DFT results

At the PBEsol level, Au1 Cs1 Se3 U1 (Cmcm, orthorhombic) shows a lattice parameter a of 4.124 Å, a unit-cell edge length b of 15.84 Å, a cell length c of 10.54 Å, a mass per unit volume of 7.768 g cm⁻³ and a mean nearest-neighbour (NN) spacing of 2.778 Å.
As measured, unstrained VC0.5 (alloy, orthorhombic, Pbcn) has a band gap of 0 eV (a metal, no gap). At the HISS level, C1 V2 (P-3m1, trigonal) (+2.4% [0001] uniaxial strain, lateral dimensions fixed) shows a calculated bandgap of 0.00 eV.
According to PET-OMat-S (machine-learned potential), Ca1 In1 La1 Te3 (Cmcm, orthorhombic) has a volume of 40.8 Å3/atom.
According to LDA, W2FePt9 (P4/mmm) has a net magnetization of 0.23 μB per atom.
At the LDA level, Au2ZnGeS4 (Pmn21) (remark: doubtful: it includes the strain energy of another functional's geometry) shows a formation energy of -0.27 eV atom⁻¹.
According to PBEsol, Au12 Cu1 Zn3 (Im-3m, cubic) (+1.2% equibiaxial strain in (001)) has a volume of 16.4 Å3/atom.
At the PBEsol level, CrNi2AuN (P4/mmm) (remark: not the ground state) shows a C33 of 437.4 GPa, a C44 of 83.55 GPa, a maximum site-projected spin moment of 2.164 μ_B, an isotropic Poisson ratio (VRH) of 0.322, a longitudinal acoustic velocity (polycrystalline average) of 5.486 km/s and a polycrystalline transverse sound velocity of 2.808 km/s.
At the LDA level, Hf1 S6 Ta1 Zr1 (P3m1, trigonal) (at the lattice parameters of HfZrTaSe6) shows a calculated bandgap of 0.00 eV.
At the LDA level, Hf3 In6 Rh4 Sc3 (Amm2, orthorhombic) shows a density of states within about 0.4 eV of the Fermi energy of 0.572 states/eV per atom.
According to r2SCAN+rVV10, RuP4 (ruthenium tetraphosphide) (C2221, orthorhombic) (at the lattice parameters of FeP4) has an electron effective mass m* of 0.33 mₑ.
At the PBEsol level, Mn3 Ni7 Pd1 Pt1 (Pmmm, orthorhombic) (at 3 GPa) shows a lattice parameter a of 3.630 Å, a unit-cell edge length b of 3.646 Å, a cell length c of 10.43 Å, a mass per unit volume of 10.55 g cm⁻³, a mean nearest-neighbour (NN) spacing of 2.477 Å and a shortest Pd–neighbor distance in the first coordination shell of 2.573 Å.
At the SevenNet-0 (machine-learned potential) level, SrCa3Rh2Ag2N2 (Fmmm) shows a bulk modulus of 53 GPa.
According to HSE06, Hg1 Na1 P1 S4 (I-4, tetragonal) has a formation energy of -0.53 eV atom⁻¹.
According to r²SCAN, Si3 Ti2 Zr3 (Cmcm, orthorhombic) (+0.5% equibiaxial strain in (100)) has a first-shell Zr bond distance (max.) of 3.088 Å.
At the HSE06 level, Ag1 Bi1 In1 Ni3 (P-6m2, hexagonal) (remark: without LO-TO splitting) shows a highest optical phonon frequency at Γ of 202 cm^-1.
At the MGGAC level, Al6 Pt1 Ru5 (Cmmm, orthorhombic) shows a density of states within about 0.4 eV of the Fermi energy of 0.531 states/eV per atom.
According to r²SCAN, IrN2 (P21/c) (+0.5% uniaxial strain along [010]) has a volume of 9.3 Å3/atom.
According to r2SCAN+rVV10, Ge1 P1 Pt5 (P4/mmm, tetragonal) has a density of states within about 0.2 eV of the Fermi energy of 0.411 states/eV per atom.
According to r²SCAN, Mo4 Ti5 (P-3m1, trigonal) (-1.2% equibiaxial strain in (10-10)) has a cell length c of 7.850 Å, a mass per unit volume of 7.233 g cm⁻³, a mean nearest-neighbour (NN) spacing of 2.504 Å, a shortest Ti–neighbor distance in the first coordination shell of 2.488 Å, a first-shell Ti bond distance (max.) of 3.261 Å and a (10-10) out-of-plane strain of 1.288 %.
At the PBEsol+DMFT level, Ba5 Mn5 O13 (P4/m, tetragonal) shows a largest lasting magnetic moment of any d shell in the paramagnetic regime of 3.862 μ_B and a max. d-shell μ_inst of 3.962 μ_B.
At the vdW-DF level, GaS (gallium monosulfide) (R-3m, rhombohedral) (+1% equibiaxial strain in (10-10)) shows an electron effective mass m* of 0.21 mₑ.
According to r²SCAN, O12 Pb1 Sn1 Sr8 (R-3, rhombohedral) (+2% [11-20] uniaxial strain, lateral dimensions fixed) has a calculated bandgap of 2.73 eV.
According to MACE-MPA-0 (machine-learned potential), alpha-calcium difluoride (+1% [111] uniaxial strain, lateral dimensions fixed) has an E_strained − E_unstrained of 0.440 meV/atom and an applied uniaxial stress (σ > 0 for tension) of 0.993 GPa.
At the OFR2 level, C6H12AgN2O8 (P-1, triclinic) shows a density of states within about 0.4 eV of the Fermi energy of 0.097 states/eV per atom.